the aqueous cleavage of the Si-O bond of Si(CH(CH3)2)(OH)2-OSiH3 (a cluster model of a low-k film or a silane's monolayer) by HF2⁻ (3 further explicit waters, etchant at 1 mol/L, associative path) was studied in B3LYP-D4/C-PCM (remark: this method missed its lab check), where its Gibbs energy rise at 25 °C (between the two points that set ωB97M-V's barrier) equals 73.8 kJ/mol. Within B3LYP-D4/C-PCM, Si–N bond cleavage in Si(CH3)3-NHSiH3 (a cluster model of SiCN) by HF2⁻ in aqueous solution (3 additional explicit H₂O, etchant at 1 mol L⁻¹, associative reaction path) (remark: this method missed its lab check; ωB97M-V's Si-N barriers are far below those from measured etch rates) is found to have a Gibbs energy rise at 25 °C (between the two points that set ωB97M-V's barrier) of 81.8 kJ/mol. the aqueous oxidation of the Ge-H bond of Ge(SiH3)F2-H (a cluster model of SiGe) by H2O2 (3 further explicit waters, etchant at 1 mol/L, multistep oxidation) was studied in B3LYP-D4/C-PCM (remark: this method missed its lab check; ωB97M-V's barriers for Ge and SiGe are far above those from measured etch rates), where its Gibbs energy rise at 25 °C (between the two points that set ωB97M-V's barrier) equals 115.6 kJ/mol. Within B3LYP-D4/C-PCM, the Si-Ge oxidation reaction of SiH(GeH3)(SiH3)-GeH3 (a molecular model of SiGe) with aqueous peroxyacetic acid (3 additional explicit water molecules, 1 M etchant, single-step oxidation) (remark: this method missed its lab check; ωB97M-V's barriers for Ge and SiGe are far above those from measured etch rates) is found to have a Gibbs energy rise at 25 °C (between the two points that set ωB97M-V's barrier) of 108.4 kJ/mol. Within B3LYP-D4/C-PCM, aqueous Si-N scission with H3PO4 as the etching species (Si(CH3)(OH)2-NHSiH3 cluster for SiCN) (3 additional explicit H₂O, etchant at 1 mol L⁻¹, associative reaction path) (remark: this method missed its lab check; ωB97M-V's Si-N barriers are far below those from measured etch rates) is found to have a Gibbs energy rise at 25 °C (between the two points that set ωB97M-V's barrier) of 41.9 kJ/mol. the solution-phase oxidation by HO2⁻ of the Ge–Si linkage in GeH2(OH)–SiH3 (a cluster mimicking SiGe, with water as solvent) (3 more waters included explicitly, 1 mol dm⁻³ etchant, oxidation proceeds stepwise) was studied in B3LYP-D4/C-PCM (remark: this method missed its lab check; ωB97M-V's barriers for Ge and SiGe are far above those from measured etch rates), where its Gibbs energy rise at 25 °C (between the two points that set ωB97M-V's barrier) equals 36.5 kJ/mol. Ge–Si bond cleavage in GeH(SiH3)(OH)-SiH3 (a cluster model of SiGe) by HF2⁻ in aqueous solution (3 additional explicit water molecules, 1 M etchant, direct pathway without adduct formation) was studied in B3LYP-D4/C-PCM (remark: this method missed its lab check; ωB97M-V's barriers for Ge and SiGe are far above those from measured etch rates), where its Gibbs energy rise at 25 °C (between the two points that set ωB97M-V's barrier) equals 158.0 kJ/mol. Within B3LYP-D4/C-PCM, aqueous-phase scission of the tungsten–oxygen bond in WO2(OH)-OWO2OH (a molecular model for WO3) by the Cl⁻ ion (1 M etchant, 3 more waters treated explicitly, bond from the metal to the incoming group forms first) (remark: this method missed its lab check; the metal has fewer neighbors than in many solids, so may react far more easily than its film; the metal may hold too few waters; ωB97M-V's barriers on metals are below measured ones; forms with a further bridge, which can be much lower, were left out) is found to have a Gibbs energy rise at 25 °C (between the two points that set ωB97M-V's barrier) of 46.1 kJ/mol. H3PO4-induced Si–N bond scission at the Si(NH2)2-NH unit of the silicon nitride model ring Si(NH2)2NH(SiH2NH) in water (3 additional explicit H₂O, etchant at 1 mol L⁻¹, associative reaction path) was studied in B3LYP-D4/C-PCM (remark: this method missed its lab check; ωB97M-V's Si-N barriers are far below those from measured etch rates), where its Gibbs energy rise at 25 °C (between the two points that set ωB97M-V's barrier) equals 20.9 kJ/mol. the aqueous cleavage of the Ge-O bond of Ge(OH)2F-OSiH3 (a cluster model of SiGe's oxide) by F⁻ (3 further explicit waters, etchant at 1 mol/L, associative path) was studied in B3LYP-D4/C-PCM (remark: this method missed its lab check), where its Gibbs energy rise at 25 °C (between the two points that set ωB97M-V's barrier) equals 50.2 kJ/mol. Ge–Si bond cleavage in GeH(OH)2-SiH3 (a cluster model of SiGe) by HF2⁻ in aqueous solution (3 additional explicit water molecules, 1 M etchant, direct pathway without adduct formation) was studied in B3LYP-D4/C-PCM (remark: this method missed its lab check; ωB97M-V's barriers for Ge and SiGe are far above those from measured etch rates), where its Gibbs energy rise at 25 °C (between the two points that set ωB97M-V's barrier) equals 160.6 kJ/mol. the Hf–N hydrolysis step in wet etching of surface-oxidized hafnium nitride by pure water (Hf(OH)3-NHHf(OH)3 cluster) (hydrolysis in pure water, 3 additional explicit water molecules) was studied in B3LYP-D4/C-PCM (remark: this method missed its lab check; the metal has fewer neighbors than in many solids, so may react far more easily than its film; the metal may hold too few waters; ωB97M-V's barriers on metals are below measured ones; forms with a further bridge, which can be much lower, were left out), where its Gibbs energy rise at 25 °C (between the two points that set ωB97M-V's barrier) equals 37.3 kJ/mol. aqueous Si-N scission with H3PO4 as the etching species (Si(NH2)3-N(CH3)2 cluster for SiCN) (3 additional explicit H₂O, etchant at 1 mol L⁻¹, associative reaction path) was studied in B3LYP-D4/C-PCM (remark: this method missed its lab check; probably overstates the barrier, as another protonated group would leave first; ωB97M-V's Si-N barriers are far below those from measured etch rates), where its Gibbs energy rise at 25 °C (between the two points that set ωB97M-V's barrier) equals 41.3 kJ/mol. Within B3LYP-D4/C-PCM, the breaking of the Ge-H bond by aqueous HF2⁻ in germanium modeled as the cluster Ge(GeH3)(OH)2-H (3 additional explicit H₂O, etchant at 1 mol L⁻¹, associative reaction path) (remark: this method missed its lab check; ωB97M-V's barriers for Ge and SiGe are far above those from measured etch rates) is found to have a Gibbs energy rise at 25 °C (between the two points that set ωB97M-V's barrier) of 122.0 kJ/mol. Within B3LYP-D4/C-PCM, the aqueous cleavage of the Ga-O bond of Ga(OH)2(H2O)-OSn(OH)3 (a cluster model of an oxide of In, Ga, Zn or Sn, such as IGZO or ITO) by oxalic acid (1 M etchant, 3 more waters treated explicitly, bond from the metal to the incoming group forms first) (remark: this method missed its lab check; the metal has fewer neighbors than in many solids, so may react far more easily than its film; the metal may hold too few waters; ωB97M-V's barriers on metals are below measured ones; forms with a further bridge, which can be much lower, were left out) is found to have a Gibbs energy rise at 25 °C (between the two points that set ωB97M-V's barrier) of 59.8 kJ/mol. the aqueous cleavage of the B-O bond of B(OH)F-OSi(OH)3 (a cluster model of borosilicate glass) by acid hydrolysis with H3O⁺ (3 further explicit waters, etchant at 1 mol/L, associative path) was studied in B3LYP-D4/C-PCM (remark: this method missed its lab check; probably too high, as the hydronium must stay beside the bond), where its Gibbs energy rise at 25 °C (between the two points that set ωB97M-V's barrier) equals 51.1 kJ/mol. the aqueous oxidation of the Si-Si bond of Si(OSiH3)(SiH3)(OH)-SiH3 (a cluster model of silicon with oxygen) by peracetic acid (3 more waters included explicitly, 1 mol dm⁻³ etchant, oxidation proceeds stepwise) was studied in B3LYP-D4/C-PCM (remark: this method missed its lab check), where its Gibbs energy rise at 25 °C (between the two points that set ωB97M-V's barrier) equals 71.9 kJ/mol. Within B3LYP-D4/C-PCM, Ge–O bond cleavage in GeF3-OGe(OH)3 (a cluster model of GeO2) by HF2⁻ in aqueous solution (3 additional explicit H₂O, etchant at 1 mol L⁻¹, associative reaction path) (remark: this method missed its lab check) is found to have a Gibbs energy rise at 25 °C (between the two points that set ωB97M-V's barrier) of 50.0 kJ/mol. the Ta–N hydrolysis step in wet etching of surface-oxidized tantalum nitride by pure water (TaO(OH)2-NHTaO(OH)2 cluster) (hydrolysis in pure water, 3 additional explicit water molecules) was studied in B3LYP-D4/C-PCM (remark: this method missed its lab check; the metal has fewer neighbors than in many solids, so may react far more easily than its film; the metal may hold too few waters; ωB97M-V's barriers on metals are below measured ones; forms with a further bridge, which can be much lower, were left out), where its Gibbs energy rise at 25 °C (between the two points that set ωB97M-V's barrier) equals 36.0 kJ/mol. the Si(OH)3-SiH3 + HO2⁻ reaction in water (Si–Si bond oxidation, silicon cluster model) (6 more waters included explicitly, 1 mol dm⁻³ etchant, oxidation proceeds stepwise) was studied in B3LYP-D4/C-PCM (remark: this method missed its lab check), where its Gibbs energy rise at 25 °C (between the two points that set ωB97M-V's barrier) equals 48.0 kJ/mol. Within B3LYP-D4/C-PCM, the aqueous oxidation of the Ge-Ge bond of GeH2(GeH3)-GeH3 (a cluster model of germanium) by peracetic acid with HF (3 extra explicit H2O, preassociated etchant at 1 mol/L, concerted oxidation) (remark: this method missed its lab check; B3LYP-D4 and ωB97M-V disagree, so the saddle may be misplaced; ωB97M-V's barriers for Ge and SiGe are far above those from measured etch rates) is found to have a Gibbs energy rise at 25 °C (between the two points that set ωB97M-V's barrier) of 117.4 kJ/mol. water-induced silicon–nitrogen bond rupture in a cluster model of polysilazane or hydrogen-rich nitride, SiH3-NHSiH3, in aqueous media (pure water, 3 explicit water molecules added, via the associative pathway) was studied in B3LYP-D4/C-PCM (remark: this method missed its lab check; ωB97M-V's Si-N barriers are far below those from measured etch rates), where its Gibbs energy rise at 25 °C (between the two points that set ωB97M-V's barrier) equals 95.7 kJ/mol. Zr-N cleavage by F⁻(aq) in Zr(OH)3-NHZr(OH)3 (oxidized Zr nitride surface, cluster model) (1 M etchant, 3 more waters treated explicitly, bond from the metal to the incoming group forms first) was studied in B3LYP-D4/C-PCM (remark: this method missed its lab check; the metal has fewer neighbors than in many solids, so may react far more easily than its film; the metal may hold too few waters; ωB97M-V's barriers on metals are below measured ones; forms with a further bridge, which can be much lower, were left out), where its Gibbs energy rise at 25 °C (between the two points that set ωB97M-V's barrier) equals 56.3 kJ/mol. Si–O bond cleavage in Si(OH)3-OSiH3 (a cluster model of SiO2) by OH⁻ in aqueous solution (1 further explicit water, etchant at 1 mol/L, associative path) was studied in B3LYP-D4/C-PCM (remark: this method missed its lab check; with so few waters the separated reactants lie too high, so the etchant seems too reactive), where its Gibbs energy rise at 25 °C (between the two points that set ωB97M-V's barrier) equals 61.8 kJ/mol. Within B3LYP-D4/C-PCM, the aqueous cleavage of the Si-N bond of Si(NH2)2F-NHSiH3 (a cluster model of silicon nitride) by water (helped by NH4⁺) (3 additional explicit H₂O, etchant at 1 mol L⁻¹, associative reaction path) (remark: this method missed its lab check; ωB97M-V's Si-N barriers are far below those from measured etch rates) is found to have a Gibbs energy rise at 25 °C (between the two points that set ωB97M-V's barrier) of 48.3 kJ/mol. Within B3LYP-D4/C-PCM, Si nitride Si-N scission by NH3 (Si(NH2)2F-NHSiH3 cluster, aqueous phase) (3 additional explicit H₂O, etchant at 1 mol L⁻¹, associative reaction path) (remark: this method missed its lab check; probably overstates the barrier, as another protonated group would leave first; ωB97M-V's Si-N barriers are far below those from measured etch rates) is found to have a Gibbs energy rise at 25 °C (between the two points that set ωB97M-V's barrier) of 97.2 kJ/mol. Within B3LYP-D4/C-PCM, the aqueous cleavage of the Si-H bond of Si(OSiH3)3-H (a cluster model of silicon's native oxide) by acid hydrolysis with H3O⁺ (3 additional explicit H₂O, etchant at 1 mol L⁻¹, associative reaction path) (remark: this method missed its lab check; probably too high, as the hydronium must stay beside the bond) is found to have a Gibbs energy rise at 25 °C (between the two points that set ωB97M-V's barrier) of 154.5 kJ/mol. Within B3LYP-D4/C-PCM, the rupture of the Si–N bond of Si(NHSiH3)2(NH2)-NH2 (a molecular model of silicon nitride) by a water molecule aided by the H2PO4⁻ anion under aqueous conditions (3 additional explicit H₂O, etchant at 1 mol L⁻¹, associative reaction path) (remark: this method missed its lab check; ωB97M-V's Si-N barriers are far below those from measured etch rates) is found to have a Gibbs energy rise at 25 °C (between the two points that set ωB97M-V's barrier) of 58.8 kJ/mol. Within B3LYP-D4/C-PCM, the aqueous cleavage of the Si-N bond of Si(OH)2-NH in the ring Si(OH)2NH(SiH2NH) (a cluster model of silicon nitride) by OH⁻ (3 further explicit waters, etchant at 1 mol/L, associative path) (remark: this method missed its lab check; ωB97M-V's Si-N barriers are far below those from measured etch rates) is found to have a Gibbs energy rise at 25 °C (between the two points that set ωB97M-V's barrier) of 52.9 kJ/mol. Within B3LYP-D4/C-PCM, the aqueous oxidation of the Si-H bond of SiH(SiH3)2-H (a cluster model of silicon) by H2O2 with NH3 (3 further explicit waters, etchant at 1 mol/L, its parts already together, multistep oxidation) (remark: this method missed its lab check) is found to have a Gibbs energy rise at 25 °C (between the two points that set ωB97M-V's barrier) of 108.0 kJ/mol. Within B3LYP-D4/C-PCM, the aqueous cleavage of the Sb-O bond of Sb(OH)2-OSb(OH)2 (a cluster model of the native oxide of a III-V compound of Sb) by F⁻ (3 additional explicit H₂O, etchant at 1 mol L⁻¹, associative reaction path) (remark: this method missed its lab check) is found to have a Gibbs energy rise at 25 °C (between the two points that set ωB97M-V's barrier) of 56.3 kJ/mol. the aqueous-phase oxidation of the silicon–germanium bond in Si(GeH3)(OH)2-GeH3 (a model cluster for SiGe) using H2O2 as the oxidant along with HCl (stepwise oxidation mechanism, with 3 additional explicit waters, etchant as a preformed complex at 1 M) was studied in B3LYP-D4/C-PCM (remark: this method missed its lab check; ωB97M-V's barriers for Ge and SiGe are far above those from measured etch rates), where its Gibbs energy rise at 25 °C (between the two points that set ωB97M-V's barrier) equals 76.3 kJ/mol.